Calculated properties

At the r2SCAN+U level, hexagonal Cu3FeGa2O9Rh2 (space group P-6m2, #187) shows a m_net per magnetic atom (spins free to rotate) of 0.00 μ_B.

At the r2SCAN+U level, Ni2MoO6 (space group P1) shows a m_net per magnetic atom (spins free to rotate) of 1.00 μ_B.